SrPtAs in P6<sub>3</sub>/mmc by DFT (r2SCAN) → mean Bader charge (Sr) 1.46 e, mean Bader charge (Pt) -0.95 e, mean Bader charge (As) -0.51 e
TiV<sub>2</sub>Al in P4/mmm by DFT (r2SCAN) → magnetic moment 0.00 μB/atom
Sr3Ag2Ge4 in C2/m by DFT (r2SCAN) → formation energy -0.54 eV/atom
CaY<sub>3</sub>Fe in Pm-3m by DFT (r2SCAN) → unscreened plasma energy of free electrons 2.90 eV, lowest plasmon 10.95 eV, plasmonic quality −ε1/ε2 at 633 nm 0.29, sunlight absorbed by an opaque piece 44 %, daylight through a 10 nm film 32 %, mean interband ε2 from 800 to 2500 nm 28
Sr<sub>2</sub>InVO<sub>6</sub> in Fm-3m by DFT (r2SCAN) → field gradient Vzz (Sr) 0.00 ×10²¹ V/m², field gradient Vzz (In) 0.00 ×10²¹ V/m², field gradient Vzz (V) 0.00 ×10²¹ V/m², field gradient Vzz (O) 4.97 ×10²¹ V/m², field gradient's asymmetry (O) 0.00, quadrupole coupling size (O) 3.08 MHz
K<sub>2</sub>NaIrCl<sub>6</sub> in I4/m by r²SCAN+rVV10 shifted to the HSE06 gap → refractive index at 589 nm (across c) 1.84, refractive index at 589 nm (along c) 1.83
Cs<sub>2</sub>PdTeO<sub>6</sub> in P-3m1 by hybrid DFT (HSE06) → calculated least direct gap 4.03 eV, calculated band gap with spin-orbit coupling 3.77 eV, calculated least direct gap with spin-orbit coupling 4.02 eV
cubic perovskite BaVO<sub>3</sub> by r²SCAN+U → elastic constant (C11) 254 GPa, elastic constant (C12) 141 GPa, elastic constant (C44) 120 GPa
SrPd<sub>2</sub>Ga in R-3m by DFT (r2SCAN) (remark: metallic, and in good metals electrons carry most of the heat) → bulk over shear modulus 2.37, longitudinal sound speed 4.23 km/s, transverse sound speed 2.20 km/s, mean sound speed 2.46 km/s, Debye temperature 273 K, minimum lattice thermal conductivity 0.66 W/(m K)
RbWOBr<sub>4</sub> in C2/m by r²SCAN+U+rVV10 → magnetic moment 0.00 μB/atom
Ca4PdAu3 in Pmm2 by DFT (r2SCAN) → plasma frequency 4.05 eV, rms Fermi velocity 6.20 ×10⁵ m/s, resistivity times mean free path 20.2 ×10⁻¹⁶ Ω m², lowest plasma frequency 3.33 eV, highest plasma frequency 4.92 eV, resistivity times mean free path along best axis 14.3 ×10⁻¹⁶ Ω m²
Cu3Sn(PO4)4 in Pm by DFT (r2SCAN) → hole mass (along b) 1.1 m_e, hole mass (normal to the ab plane) 4.3 m_e